First-principles data

We ran DFT (r2SCAN) on an O atom (bonded to 3 In and 1 Zn; 3.98 Å from the defect) at an O vacancy (charge +2; the missing O was bonded to 3 In and 1 Ga; nearest metals In at 2.2 Å, In at 2.3 Å, In at 2.4 Å, Ga at 2.4 Å and In at 3.1 Å) in amorphous In-Ga-Zn oxide (In:Ga:Zn = 4:1:1) (remark: not checked against measurements; a learned potential made the glass; without the cell's charged background, about 0.2 eV higher per unit of positive charge; with the core hole its sign may differ) and found that its initial-state ΔBE(O 1s) vs. the O mean in the defect-free film is 0.22 eV and its O 1s binding energy shift without final-state effects, relative to the same atom in the absence of the defect is 0.28 eV.

When an In atom (bonded to 6 O at 2.10 to 2.43 Å) in amorphous In-Ga-Zn oxide (In:Ga:Zn = 4:2:3) (defect-free, quenched sample 2) is calculated with r2SCAN with semicore states (remark: such values missed their lab check, which had only other elements; a learned potential made the glass; the sign means little, as η is near 1), the ¹¹⁵In quadrupolar coupling constant C_Q is 270 MHz.

When Zn_Si in Si (charge -1, spin 1/2, about Cs symmetry, nucleus: Si with 4 Si at 2.35 to 2.36 Å, 5.98 Å from the atom with the most spin) is calculated with DD-PBE0 on HSE06 geometries, the Voronoi atomic spin population ρ is 0.022 electrons.

We ran transition-state theory on r2SCAN+rVV10 on the reaction CoCp2 → C10H9Co* + H* (by C-H scission; CoCp2 = bis(cyclopentadienyl)cobalt) at a full inhibitor layer of acetylacetone (enol) (bound by Hacac → C5H7O2* + ½ H2; 2.7 per nm²) on clean (111) facet of Cu (10 Pa gas pressure, 1.48 nm² cell) (remark: not checked against measurements; the inhibitors move aside, over an unknown barrier; with estimated vibrations) and found that its E_a(from adsorbed state, 250 °C) in the Arrhenius rate law is 1.48 eV, its log₁₀ of the Arrhenius prefactor for the surface reaction starting from the adsorbed state, in s⁻¹, at 250 °C is 11.2, its log10 k_fwd (k_fwd in s⁻¹, adsorbed reactant) at 250 °C is -3.0, its common logarithm of the rate coefficient for the reverse process (per second) at 250 °C is 3.6 and its lg of the reactive collision probability at the surface at 250 °C is -13.6.

We ran optB88-vdW//rev-vdW-DF2 on the CH3CH2CH2CH3 adsorbate on W(110) (remark: the same calculation in rev-vdW-DF2 missed its lab check) and found that its adsorbate binding energy (negative = attractive) is -0.55 eV and its formation energy relative to CH4(g) and H2(g) is 1.41 eV.

When aqueous silicon–hydrogen bond oxidation in the Si(GeH3)(SiH3)2–H cluster model of SiGe with HO2⁻ as the oxidizing agent (stepwise oxidative pathway, 1 M etchant, 3 added explicit waters) is calculated with ωB97M-V/C-PCM//B3LYP-D4 (remark: this method missed its lab check; probably too high, as this functional overestimates saddles with a long O-O bond), the activation free energy at 25 °C (largest rise from the reactants or any earlier minimum) is 87.0 kJ/mol and the log₁₀(k_TST/s⁻¹) per bond (25 °C, [etchant] = 1 M) is -2.5.

We ran a collision-limit estimate on ωB97M-V//PBE0-D3(BJ) on the gas-phase reaction Mo(CO)5(thf) → Mo(CO)4(thf) + CO (thf: tetrahydrofuran) (remark: not checked against measurements) and found that its upper bound on log10(k∞/s⁻¹) at 200 °C is 3.4, its upper bound on log10(k∞/s⁻¹) at 300 °C is 6.0 and its upper bound on log10(k∞/s⁻¹) at 400 °C is 7.8.

When V_O in a-In-Ga-Zn-O (In:Ga:Zn = 1:3:2) (sample #1, 168 atoms) is calculated with hybrid DFT (HSE06) (remark: a learned potential made the glass; not checked against measurements; the RPA puts such levels lower in energy; corrected for the glass's own relaxation), the thermodynamic (+2/0) level measured downwards from the conduction band minimum, with the site optimized separately for each charge state is -0.12 eV.